* CdZn$_2$BeSeTe$_3$ in Cm, #8: PBEsol (remark: doubtful) average electronic part of the relative permittivity 8.267, directionally averaged long-wavelength refractive index 2.875
* CuNb$_2$Ti(110) in P4mm, #99, 9.2-Å-thick slab: PBEsol E$_{vac}$ − E$_F$ 4.47 eV
* BiLa$_2$O$_2$ in I4/mmm, #139, substitutional F on the O site, 1/10 substitution: HSE06 density of states within about 0.4 eV of the Fermi energy 0.112 states/eV per atom
* NaO4I in C2/c, (001) surface, 5.9 Å film: r²SCAN E$_{vac}$ − E$_{CBM}$ 5.53 eV
* Al$_7$AuSr$_2$ in P4mm, #99: r²SCAN density of states within about 0.4 eV of the Fermi energy 0.284 states/eV per atom
* Rb2NiCl5 in I4mm, (100) surface, 7.0 Å film: r²SCAN largest on-site spin moment 0.850 Bohr magnetons
* InGa4Al2N7 in Cm, neutral Ga-on-Al antisite (site 1 of 2), 42-atom cell, from the pure elements: PBEsol (remark: doubtful: it relaxed to a cell whose proportions differ from the given one's by over 8%) defect formation enthalpy ΔH$_f$ 1.67 eV
* SnS$_2$ (tin disulfide) in R$\bar{3}$m, #166, atomically thin sheet, layer count 3: HSE06+D3 E$_{vac}$ − E$_{CBM}$ 4.93 eV; vs observed: SnS2 (P-3m1): electron affinity 4.2 eV
* CaBa$_3$(110) in P4/mmm, #123, 6.8-Å-thick slab: r2SCAN+SOC density of states within about 0.2 eV of the Fermi energy 1.474 states/eV per atom
* CrRb$_2$H$_5$ in P4/mmm, #123, neutral H vacancy (2-fold site), 32-atom supercell: HSE06 (remark: not the ground state) calculated largest energy gap near the Fermi level 1.360 eV, calculated occupied-unoccupied gap 1.360 eV, total spin moment m$_s$ of the cell 13 Bohr magnetons, largest on-site spin moment 2.623 Bohr magnetons
* SnHfMg$_2$O$_6$ in R3, #146, neutral Hf antisite on the Sn site, 40-site supercell, all Δμ = 0 relative to the elemental phases: PBEsol defect formation enthalpy ΔH$_f$ -5.30 eV
* In$_8$AgCa$_2$ in P4/mmm, #123, substitutional Si on the In site (site 2 of 3), 1/32 substitution: HSE06 density of states within about 0.4 eV of the Fermi energy 0.375 states/eV per atom
* InNaK$_2$P$_2$ in C2/c, #15: WC calculated largest energy gap near the Fermi level 1.108 eV, calculated occupied-unoccupied gap 1.108 eV
* AlInSe$_2$ in P$\bar{1}$, #2: PBEsol bulk elastic modulus 22 GPa
* Ga$_3$Pt$_4$La$_2$Si in C222, #21, neutral Pt vacancy (site 3 of 3), 30-site supercell, all Δμ = 0 relative to the elemental phases: PBEsol defect formation enthalpy ΔH$_f$ 2.66 eV
* ZnO (zinc oxide) in R3m, #160, (11$\bar{2}$0)-oriented surface, 8.1-Å-thick slab: PET-MAD-S 1.6 (machine-learned potential) surface formation energy 1.18 J/m2